DFT results

With r²SCAN with HSE06 band edges, we obtain for a nitrogen-on-oxygen substitution (N_O) in BBaFO3Zn [P-6] (in the growth that favours it most) an E_form at the VBM (q = +1) of 1.96 eV, an E_form at the VBM (q = 0) of 2.63 eV and an E_form at the VBM (q = -1) of 5.40 eV. With r²SCAN with HSE06 band edges, we obtain for a europium-on-mercury substitution (Eu_Hg) in BCuHg2S4 [I-4] (site 2c at 0 0.5 0.25, in the growth that favours it most) (remark: further charges may be stable) an E_form at the VBM (q = 0) of 0.72 eV and an E_form at the VBM (q = -1) of 2.41 eV. With r²SCAN with HSE06 band edges, we obtain for a carbon-on-oxygen substitution (C_O) in B-tantalum pentoxide (site 8f at 0.11 0.45 0.97, in the growth that favours it most) an E_form at the VBM (q = +4) of -7.78 eV, an E_form at the VBM (q = +3) of -4.56 eV, an E_form at the VBM (q = +2) of -1.88 eV, an E_form at the VBM (q = +1) of 1.35 eV, an E_form at the VBM (q = -1) of 7.94 eV and an E_form at the VBM (q = -2) of 11.09 eV. With r²SCAN with HSE06 band edges, we obtain for a phosphorus-on-silicon substitution (P_Si) in enstatite (magnesium metasilicate) (site 8c at 0.05 0.73 0.66, in the growth that favours it most) an E_form at the VBM (q = +1) of -3.16 eV, an E_form at the VBM (q = 0) of 1.98 eV and an E_form at the VBM (q = -1) of 7.77 eV. Calculations on interstitial H in Cd3Se2S [Cc] (in the growth that favours it most) with r²SCAN+rVV10 with HSE06 band edges (remark: further charges may be stable) yield an E_form at the VBM (q = +1) of 0.45 eV and an E_form at the VBM (q = -1) of 3.77 eV. With r²SCAN with HSE06 band edges, we obtain for an antimony interstitial (Sb_i) in HoLi3Sb2 [P-3m1] (in the growth that favours it most) (remark: further charges may be stable) an E_form at the VBM (q = 0) of 3.48 eV and an E_form at the VBM (q = -1) of 3.49 eV. With r²SCAN with HSE06 band edges, we obtain for the selenium vacancy (V_Se) in bismuth oxyselenide (Bi2O2Se) [I4/mmm] (in the growth that favours it most) (remark: further charges may be stable) an E_form at the VBM (q = +2) of -1.37 eV, an E_form at the VBM (q = +1) of -0.28 eV and an E_form at the VBM (q = 0) of 0.82 eV. With r²SCAN+rVV10 with HSE06 band edges, we obtain for the sodium vacancy (V_Na) in KNaTe [Pnma] (in the growth that favours it most) (remark: further charges may be stable) an E_form at the VBM (q = 0) of 0.86 eV and an E_form at the VBM (q = -1) of 1.59 eV.